First-principles data

We ran r2SCAN+D3(BJ) on arsenic at the selenium position in Nb2Pt3S8Se2 (P-3m1, no. 164) (1 out of 6) and found that its D(E) averaged from about 0.4 eV below to about 0.4 eV above E_F is 0.338 states/eV per atom. When As2Ba4S (Fd-3m, no. 227) is calculated with r²SCAN, the atomic volume is 44.3 Å3/atom. We ran HISS on a neutral niobium-on-nickel antisite in Co4NbNi (F-43m, no. 216) (cell size N_atoms = 24) and found that its D(E) averaged from about 0.4 eV below to about 0.4 eV above E_F is 0.336 states/eV per atom, its spin polarisation near the Fermi level is 3.93 % and its maximum local spin moment is 2.112 μB. When Ba4Sr8MgIn3 (I4mm) is calculated with GGA-PBEsol, the formation energy per atom is -0.19 eV/atom. When arsenic at the tellurium position in Cd4HgSeTe4 (I-4, no. 82) (1 out of 12) is calculated with GGA-PBEsol, the ΔE_sub is 1.34 eV. We ran PET-OMat-S (machine-learned potential) on tellurium at the phosphorus position (site 3 of 3) in AlIn5P6 (C2, no. 5) (1 out of 18) and found that its ΔE_sub is 0.15 eV. We ran GGA-PBEsol on the (11-20) surface of SrAl2H2 (P-3m1) (11.3 Å film) and found that its D(E) averaged from about 0.2 eV below to about 0.2 eV above E_F is 0.357 states/eV per atom. When Au5Pt4 (I4/mmm, no. 139) is calculated with HSE, the D(E) averaged from about 0.4 eV below to about 0.4 eV above E_F is 0.532 states/eV per atom. We ran HSE on Co3V2 (P21/m, no. 11) and found that its atomic volume is 11.1 Å3/atom. When tungsten at the niobium position (site 2 of 2) in CN7Nb3Ti5 (Cm, no. 8) (1 out of 6) is calculated with TM, the D(E) averaged from about 0.4 eV below to about 0.4 eV above E_F is 0.399 states/eV per atom. We ran GGA-PBEsol on iridium at the rhodium position in Al6Co2Ni3Rh (P4mm, no. 99) (1 out of 4) (remark: doubtful) and found that its net magnetic moment of the simulation cell (spin only) is 1.171 μB. When lithium at the tantalum position (6-fold site) in epsilon-NTa (P-62m, no. 189) (1 out of 18) is calculated with r2SCAN+SOC, the ΔE_sub is 1.57 eV. When the (11-20) facet of AgAl4Cu (P3m1, no. 156) (8.5-Å-thick slab) is calculated with r²SCAN, the E_surf is 1.10 J/m². We ran r2SCAN+SOC on the (11-20) facet of IrKSe2 (R-3m, no. 166) (11.6-Å-thick slab) and found that its EA is 3.11 eV. We ran GGA-PBEsol on Al3IrTa2 (P63/mmc, no. 194) and found that its atomic volume is 15.1 Å3/atom. When Bi3S4 (R-3m, no. 166) is calculated with r2SCAN+D3(BJ), the a-axis lattice constant is 4.186 Å and the lattice parameter c is 36.20 Å. When the (001) facet of In2NZr4 (I41/amd, no. 141) (13.8-Å-thick slab) is calculated with HISS (remark: doubtful: it includes the strain energy of another functional's geometry), the E_surf is 1.26 J/m². We ran r2SCAN+D3(BJ)-ATM on tellurium at the phosphorus position (next to 6 Ru and 3 Ti) in PRuTi (P31m, no. 157) (1 out of 9) and found that its D(E) averaged from about 0.4 eV below to about 0.4 eV above E_F is 0.590 states/eV per atom. We ran r2SCAN+rVV10 on silicon at the boron position in BBe2F2H4NO3 (R3, no. 146) (1 out of 4) and found that its net magnetic moment of the simulation cell (spin only) is 1 μB and its maximum local spin moment is 0.132 μB. We ran HSE on the (100) surface of Ga5NPAs3 (Imm2) (7.6 Å film) and found that its computed lowest direct band-gap energy E_dir is 0.875 eV. We ran r²SCAN on Au3Cu (P63/mmc, no. 194) and found that its a-axis lattice constant is 5.614 Å, its lattice parameter c is 4.734 Å, its mass per unit volume is 16.82 g/cm3, its average nearest-neighbor distance is 2.776 Å and its shortest interatomic distance d_min is 2.766 Å. We ran r2SCAN+D3(BJ) on a neutral potassium-on-gold antisite in AuKRbSb (Ama2, no. 40) (relative to the pure elements, supercell of 32 atoms) and found that its energy of formation is 0.85 eV. When the (11-20) surface of LuTeH (P-6m2) (3.9 Å film) is calculated with HISS, the computed energy gap is 1.89 eV. When the (11-20) facet of BaCdOPo (P63mc, no. 186) (6.7-Å-thick slab) is calculated with HSE, the E_surf is 0.32 J/m². We ran r²SCAN on the (010) surface of Ba2Mg2Ga (C2/c) (11.1 Å film) and found that its work function is 2.99 eV. We ran r²SCAN on HfN4U3 (Pm-3m, no. 221) and found that its D(E) averaged from about 0.4 eV below to about 0.4 eV above E_F is 1.014 states/eV per atom, its spin polarisation near the Fermi level is 57.26 % and its maximum local spin moment is 0.975 μB. We ran PET-OMAD-S (machine-learned potential) on Al2Cu3Ti (P63/mmc, no. 194) and found that its isotropic shear modulus μ (Hill approximation) is 50.30 GPa, its Young's modulus (Voigt–Reuss–Hill average) is 133.0 GPa, its elastic modulus C11 is 217.6 GPa, its elastic modulus C12 is 116.1 GPa, its elastic modulus C13 is 65.61 GPa and its elastic modulus C33 is 200.9 GPa. We ran GGA-PBEsol on scandium at the indium position in chalcopyrite AgInS2 (1 out of 8) and found that its a-axis lattice constant is 5.791 Å, its lattice parameter c is 11.34 Å, its average distance from the dopant site to its 4 nearest neighbors is 2.444 Å and its relative change in mean atomic volume is -0.358 %. We ran r²SCAN on As4CdGeSiZn (I-4, no. 82) and found that its incompressibility is 68 GPa. When the (11-20) facet of AuK5P2 (R-3m, no. 166) (11.1-Å-thick slab) is calculated with HISS+SOC, the EA is 1.70 eV. We ran r²SCAN on lead at the indium position in In2Se (P63/mmc, no. 194) (1 out of 16) and found that its ΔE_sub is 0.51 eV. When the (100) facet of Cs2SnTe4Zn (I-42m, no. 121) (18.0-Å-thick slab) is calculated with r²SCAN, the EA is 3.95 eV.